Computed values

At the HSE06 level, a (001)-oriented orthorhombic BaSiO3 surface (6.2 Å film) shows an E_vac − E_CBM of 0.84 eV.
According to WC, Hf3Ta2NbN6 (P3m1, #156) has a DOS near E_F (about ±0.4 eV) of 0.287 states/eV per atom.